- Ge (germanium) (Fd-3m, no. 227), ordered alloy with S on 1 of 16 Ge sites, electrically neutral R3m cell of Ge15S, tensile test along [111], fully relaxed apart from the imposed strain: r²SCAN transverse strain along [1-10] at 1% tensile strain -0.2 %, transverse strain along [1-10] at 2.5% tensile strain -0.7 %, transverse strain along [1-10] at 5% tensile strain -1.2 %, transverse strain along [1-10] at 7.5% tensile strain -1.5 %, transverse strain along [1-10] at 10% tensile strain -1.8 %, transverse strain along [1-10] at 12.5% tensile strain -2.1 %
- amorphous In-Ga-Zn oxide (In:Ga:Zn = 10:1:1), O atom (neighbours Zn at 1.90 Å (which has 5 O), In at 2.13 Å (5 O), In at 2.14 Å (6 O)), defect-free, quenched sample 5, 1 eV broadening, energy scale calibrated to ZnO's measured peak: LAK with a full core hole on r2SCAN geometries (remark: such values missed their lab check; a learned potential made the glass) O K-edge XANES peak energy (peak 5 of 5) 545.8 eV
- OH-terminated α-cristobalite SiO2(101) with 4.9 single Si-OH groups per nm², band of the Si-O stretch of O bonded to Hf and Si (mixed with the bend of OH bonded to Si; the higher in wavenumber of 2 such; one mode per cell) at the reacting site after the step Hf-O-H* + SiH(NMe2)3 → Hf-O-SiH(NMe2)2* + HNMe2 (earlier: HfCl4 binds at O-H and loses Cl as HCl, then H2O replaces the grafted group's Cl with OH, releasing HCl (three times)), 1.6 nm² per periodic cell: r2SCAN+rVV10 (remark: not checked against measurements; the product may have lower forms) IR band intensity per simulation cell (electric field along the surface normal) 310 km/mol
- amorphous InGaZnO4 quenched at 3 K/ps, In atom (bonded to 6 O; 3.73 Å from the defect) at an O vacancy (charge +2; the missing O was bonded to 2 In, 1 Ga and 1 Zn; nearest metals Zn at 2.3 Å, Ga at 2.3 Å, In at 2.4 Å, In at 2.4 Å and Zn at 3.7 Å): r²SCAN (remark: not checked against measurements; a learned potential made the glass; without the cell's charged background, about 0.2 eV higher per unit of positive charge; with the core hole its sign may differ) initial-state In 1s core-level binding energy shift relative to the In average in the defect-free film -0.28 eV, defect-induced initial-state shift in the In 1s binding energy of the same atom 0.00 eV